{"compound": "AuNi₂Pd₉", "space_group": "No. 123", "method": "DFT-LDA", "D(E) averaged from about 0.4 eV below to about 0.4 eV above E_F [states/eV per atom]": 1.539, "spin polarization around the Fermi energy [%]": -28.78, "maximum local spin moment [μ_B]": 0.800}
{"compound": "C5H8Te3", "space_group": "C2/c", "method": "r2SCAN+D3(BJ)", "directionally averaged hole effective mass (harmonic mean) [m_0]": 1.237}